DFT results

PBEsol gives Na2TlInF6 [R3] (remark: without LO-TO splitting) a highest optical phonon frequency at Γ of 456 cm-1.

PET-OMat-S+D3(BJ) (machine-learned potential) gives ordered Mg0.25Cd0.25Zn0.5O [#156] (remark: without LO-TO splitting) a highest optical phonon frequency at Γ of 588 cm-1.

PET-OMAD-S (machine-learned potential) predicts that MgLaScIn [F-43m] (remark: without LO-TO splitting) has a highest optical phonon frequency at Γ of 209 cm-1.

PBEsol gives AgF6V [#12] (uniaxially strained by +2% along [010]) (remark: without LO-TO splitting) a highest optical phonon frequency at Γ of 620 cm-1.